At the r2SCAN+rVV10 level, monoclinic CuKScSe₃ in P2₁/m, no. 11 shows a plasma frequency of 1.95 eV, a rms Fermi velocity of 2.78 ×10⁵ m/s, a resistivity times mean free path of 40.8 ×10⁻¹⁶ Ω m², a lowest plasma frequency of 0.29 eV, a highest plasma frequency of 2.78 eV and a resistivity times mean free path along best axis of 20.9 ×10⁻¹⁶ Ω m².